We ran DFT-r2SCAN on Ta14NbRu (No. 65) and found that its DOS at E_F with SOC is 1.07 per eV per atom and its atomization energy per atom with SOC is 7.43 eV per atom.